formula & case & functional & remark & quadrupole coupling eQVzz/h of ⁴⁷Ti [MHz] \\
\hline
rutile (titanium dioxide) & titanium-site iron (FeTi), charge -1, spin 5/2, about D2h symmetry, nucleus: Ti with 6 O at 1.92 to 2.00 Å, 2.96 Å from the atom with the most spin, mean of 2 alike & DD-PBE0 on HSE06 geometries & not checked against measurements; the sign means little, as η is near 1 & 18.2 \\